isolated system of one neutral neon atom and one neutral zinc atom, pair energy minus the sum of the isolated-atom energies, lowest state found | scalar-relativistic CCSD(T) (remark: not checked against measurements) | E_int at R = 2.8 Å 0.096 eV | E_int at R = 3 Å 0.049 eV
neutral Rh atom interacting with a second neutral Rh atom in vacuum, pair energy minus the sum of the isolated-atom energies, lowest state found | scalar-relativistic CCSD(T) (remark: not checked against measurements) | E_int at R = 0.4 Å 5562.0 eV | E_int at R = 0.45 Å 3951.0 eV | E_int at R = 0.5 Å 2904.5 eV | E_int at R = 0.6 Å 1657.3 eV | E_int at R = 0.8 Å 551.3 eV | E_int at R = 0.9 Å 321.8 eV
an isolated pair of neutral Mo and I atoms, lowest electronic state found, relative to the separate atoms | scalar-relativistic LDA (remark: not checked against measurements) | E_int at R = 1.4 Å 52.01 eV | E_int at R = 1.5 Å 33.67 eV | E_int at R = 1.6 Å 21.39 eV | E_int at R = 1.8 Å 7.289 eV | E_int at R = 2 Å 0.625 eV | E_int at R = 2.2 Å -2.272 eV
isolated system of one neutral potassium atom and one neutral barium atom, pair energy minus the sum of the isolated-atom energies, lowest state found | scalar-relativistic r2SCAN (remark: not checked against measurements) | E_int at R = 1.2 Å 92.59 eV | E_int at R = 1.3 Å 66.23 eV | E_int at R = 1.4 Å 48.07 eV | E_int at R = 1.5 Å 34.85 eV | E_int at R = 1.6 Å 25.53 eV | E_int at R = 1.8 Å 14.02 eV
isolated system of one neutral sulfur atom and one neutral nickel atom, pair energy minus the sum of the isolated-atom energies, lowest state found | scalar-relativistic MP2 (remark: not checked against measurements; less sure, as one determinant describes the pair poorly) | E_int at R = 0.6 Å 493.1 eV | E_int at R = 1.8 Å -2.860 eV
an isolated pair of neutral Be and Hf atoms, lowest electronic state found, relative to the separate atoms | scalar-relativistic LDA (remark: not checked against measurements; lacks spin-orbit coupling, which matters here) | E_int at R = 2.2 Å -1.264 eV
an isolated pair of neutral Ga and In atoms, lowest electronic state found, relative to the separate atoms | scalar-relativistic Hartree-Fock (remark: not checked against measurements) | E_int at R = 0.3 Å 9366.4 eV | E_int at R = 0.35 Å 6275.8 eV | E_int at R = 0.4 Å 4408.6 eV | E_int at R = 0.45 Å 3154.1 eV | E_int at R = 0.5 Å 2241.3 eV | E_int at R = 0.6 Å 1208.8 eV
isolated system of one neutral niobium atom and one neutral cadmium atom, pair energy minus the sum of the isolated-atom energies, lowest state found | scalar-relativistic ωB97M-V (remark: not checked against measurements) | E_int at R = 0.3 Å 11512.8 eV | E_int at R = 0.35 Å 7918.4 eV | E_int at R = 0.4 Å 5460.9 eV | E_int at R = 0.45 Å 3873.3 eV | E_int at R = 0.5 Å 2844.9 eV | E_int at R = 0.6 Å 1636.9 eV
isolated system of one neutral technetium atom and one neutral palladium atom, pair energy minus the sum of the isolated-atom energies, lowest state found | scalar-relativistic Hartree-Fock (remark: not checked against measurements) | E_int at R = 1.3 Å 49.12 eV | E_int at R = 1.4 Å 32.21 eV | E_int at R = 1.5 Å 22.02 eV | E_int at R = 1.6 Å 15.12 eV | E_int at R = 1.8 Å 6.221 eV | E_int at R = 2 Å 2.111 eV
an isolated pair of neutral Mo and W atoms, lowest electronic state found, relative to the separate atoms | scalar-relativistic ωB97M-V (remark: not checked against measurements) | E_int at R = 0.35 Å 10392.3 eV | E_int at R = 0.4 Å 7121.1 eV | E_int at R = 0.45 Å 4979.1 eV | E_int at R = 0.5 Å 3501.6 eV | E_int at R = 0.6 Å 1850.9 eV | E_int at R = 0.7 Å 1054.1 eV
isolated system of one neutral fluorine atom and one neutral arsenic atom, pair energy minus the sum of the isolated-atom energies, lowest state found | scalar-relativistic CCSD(T) (remark: not checked against measurements) | E_int at R = 0.15 Å 9932.9 eV | E_int at R = 0.2 Å 5700.6 eV | E_int at R = 0.3 Å 2420.3 eV | E_int at R = 0.35 Å 1636.9 eV | E_int at R = 0.4 Å 1140.7 eV | E_int at R = 0.45 Å 817.4 eV
isolated system of one neutral bromine atom and one neutral strontium atom, pair energy minus the sum of the isolated-atom energies, lowest state found | scalar-relativistic r2SCAN (remark: not checked against measurements) | E_int at R = 0.7 Å 661.6 eV | E_int at R = 0.8 Å 410.9 eV | E_int at R = 0.9 Å 269.1 eV | E_int at R = 1 Å 180.7 eV | E_int at R = 1.1 Å 122.5 eV | E_int at R = 1.2 Å 83.99 eV